Computed values

Ba3In4O9 (R-3) was studied in r2SCAN+rVV10, where its V/N equals 15.3 A^3/atom.
Within vdW-DF, ordered Sr0.5Ca0.5Al2O4 (Pm, no. 6) is found to have an alloy formation enthalpy from the P21/m parent compounds CaAl2O4 and SrAl2O4 of 7.421 meV atom⁻¹.
ordered Zn1.5Hg0.5WO4 (P1, no. 1) (+1.2% strain applied along the [001] axis) was studied in DFT (r2SCAN) (remark: without LO-TO splitting), where its highest optical phonon frequency at Γ equals 904 cm^-1.
Zr3WIn2C2 (P3m1, no. 156) was studied in DFT-PBEsol, where its near-Fermi-level density of states (DOS, window half-width ≈ 0.2 eV) equals 0.325 states/eV per atom, its isotropic shear modulus μ (Hill approximation) equals 93.98 GPa, its Hill-averaged Young's modulus equals 232.4 GPa, its C11 equals 274.3 GPa, its C12 equals 74.12 GPa and its C13 equals 92.52 GPa.